| Compound | Symmetry | Case | Method | Remark | Result |
|---|---|---|---|---|---|
| Cu2PuSi2 | I4/mmm, tetragonal | (100)-oriented surface, 5.9 Å thick layer | HSE06 | not the ground state | calculated band gap 0.00 eV |
| Al2Ga3ScN6 | P-4m2, tetragonal | point defect V_Al[0], simulation box of 48 atoms | HSE06 | doubtful | calculated widest gap near the Fermi level 1.422 eV |
| Bi2STeI2 | - | atomically thin sheet | r2SCAN+D4 | doubtful | ionization potential 6.37 eV |
| NiPd2Sc3 | P-3m1, trigonal | (10-10)-oriented surface, 11.8 Å thick layer | SG4 | - | work function 3.23 eV |
| Mo3Nb2Ta | P4/mmm, tetragonal | - | PBEsol | - | volume 16.3 Å³/atom |
| CuFeO3 | R-3, rhombohedral | (0001)-oriented surface, 4.5 Å thick layer | HSE06 | not the ground state | magnetic moment 0.60 μB/atom |
| AlGaSb2 | Pca21, orthorhombic | - | r²SCAN | - | calculated band gap 0.00 eV |
| V3Al | Pm-3n | - | r²SCAN | - | volume 13.7 Å³/atom |
| MgIrP | Pnma | (100) surface, 12.7 Å film | PET-OMat-S (machine-learned potential) | - | surface energy 1.15 J/m2 |
| Zr2Al4C5 | R-3m, rhombohedral | point defect Hg_Al (site 1 of 2), Hg doping level: 25% | PBEsol | - | density of states within about 0.4 eV of the Fermi level 0.205 states/eV per atom |
| CaInGe | P63/mmc | Ta substituting for Ca (next to 6 Ge), 6.25% Ta | r²SCAN | - | lattice constant a 4.417 Å; lattice constant c 17.86 Å; mean distance from the doped site to its 6 nearest neighbours 2.813 Å; change in volume per atom -0.580 % |
| Ti2NAs | R3m, rhombohedral | (11-20)-oriented surface, 4.7 Å thick layer | r2SCAN+D3(BJ) | - | surface energy 2.18 J/m2 |
| Nb2ZrSnS8 | P3m1, trigonal | point defect S_Sn[0], 48-atom supercell, referenced to the pure elements | LDA | doubtful: it includes the strain energy of another functional's geometry | formation energy 1.86 eV |
| CuNbSe3 | R-3 | - | MACE-MPA-0 (machine-learned potential) | - | volume 20.4 Å³/atom |
| Zr6C3N2 | C2/m, monoclinic | point defect V_N[0], simulation box of 33 atoms | PBEsol | - | density of states within about 0.4 eV of the Fermi level 0.309 states/eV per atom |
| TiClI2 | Ama2, orthorhombic | point defect V_Cl[0], 32-atom supercell, referenced to the pure elements | r2SCAN+D3(BJ) | - | formation energy 2.90 eV |
| CaOBr | C2/m, monoclinic | atomically thin sheet, 3-layer slab | PBEsol | - | ionization potential 7.40 eV |
| MoNb3Ta | P-1, triclinic | - | optB88-vdW | doubtful: it includes the strain energy of another functional's geometry | formation energy -0.06 eV/atom |
| hexagonal close-packed elemental rubidium | - | point defect V_Rb[0], simulation box of 36 atoms | LDA | - | density of states within about 0.4 eV of the Fermi level 0.750 states/eV per atom |
| In2Al2BN2As3 | Pm, monoclinic | - | PBEsol | - | volume 17.5 Å³/atom |
| W8ZnN9 | R3m, rhombohedral | long dopant–dopant distance | PBEsol | doubtful: the average over energy may be far from the value at the Fermi level itself, and can even change the other way | density of states within about 0.4 eV of the Fermi level 0.430 states/eV per atom |
| HgZn2Se3 | Cc | - | HSE06 | - | lattice constant a 7.160 Å; lattice constant b 12.44 Å; lattice constant c 7.152 Å; density 6.277 g/cm³; mean distance to the nearest neighbour 2.499 Å; β of the conventional cell 109.2 ° |
| Ag2InGaTe4 | I-42m | Pb substituting for In, 1 in 4 | HSE06 | - | calculated gap between filled and empty levels 0.000 eV |
| Pd4Mo4V3Ti | I4mm, tetragonal | - | r2SCAN+SOC | - | formation energy -0.23 eV/atom |